Task: estimate the r2SCAN+rVV10 result for Rb2Se2 (space group P-62m) (remark: with most of the surface rearranged).
Answer: elongation ratio of the Wulff shape 1.03, degree of flatness of the equilibrium particle shape 1, area fraction of the dominant facet family in the Wulff shape 51 %, Wulff-averaged surface energy 0.29 J/m^2, formation energy of a 5 nm nanoparticle -1.016 eV/atom and sphericity of the equilibrium crystal shape 0.934

Q: What does r²SCAN give for cubic ZrTa3C4 (space group Pm-3m)?
A: The net magnetization is 0.0 μB per atom.

Q: What does r²SCAN give for the cubic Zn2Ni3SbO8(100) surface (space group P4332)?
A: The IP is 5.2 eV.

Q: What does r²SCAN give for tetragonal Ta8Zn (space group I4/mmm)?
A: The theoretical density is 15.86 g/cm3, the E_hull (compound itself excluded from the hull) is 51 meV/atom, the crystal binding energy relative to isolated atoms is 7.17 eV/atom and the Fermi-level density of states is 0.89 per eV per atom.